Simulation summary

Formula  Space group  Case  Theory  Ionization potential (IP) [eV]
CaMgSn2N4  R-3m  (01-18) surface  r²SCAN+rVV10  4.3
tetragonal B₂AsP  P4̄m2  (114) slab  r²SCAN  5.5